Simulation summary

Q: What does binary-encounter-Bethe (BEB) theory on G0W0 levels//ωB97X-D3(BJ) give for gaseous SnHBr2 (name: dibromohydridotin) (remark: not checked against measurements)?
A: The energy of the electron-impact ionisation cross-section maximum is 56 eV.

Q: What does ωB97M-V/SMD//B3LYP-D4 give for the intermediate in the aqueous cleavage of the Si-O bond of Si(OH)3-OB(OH)2 (a cluster model of borosilicate glass) by HO2⁻ (keeping its O-O bond) (3 further explicit waters, etchant at 1 mol/L, associative path; at this point: adduct)?
A: The Wiberg index of the scissile Si–O bond to the leaving group is 0.54, the IAO charge on the central Si atom is 1.88 e and the leaving O atom charge (IAO) is -0.89 e.

Q: What does HSE06 ΔSCF on r2SCAN+rVV10 geometries give for a surface Ti atom (bonded to 5 O, and to N of the adsorbate; 1.6 Å below the adsorbate-free surface's top heavy atom) beside intact adsorbed NH3 on hydroxylated anatase TiO2(001), with 4.7 terminal OH per nm² (coverage 0.78 per nm²) (remark: the real surface's full reconstruction is left out; its calibration, in a metal, may not carry over; at best metastable, as a reacted form is lower; less sure for a transition metal in a compound)?
A: The Ti 2p3/2 BE (vs. E_vac of the adsorbate-free surface, one-point calibration to experiment) is 463.71 eV.

Task: estimate the HSE06-D3//r2SCAN+rVV10 result for dicobalt hexacarbonyl tert-butylacetylene adsorbed on Si(100)-(2×1), with one NH2 and one H on each dimer, and every NH2 on the same side of the row (undissociated, 0.42 molecules/nm²) (remark: not checked against measurements).
Answer: adsorption energy (negative if bound) -0.78 eV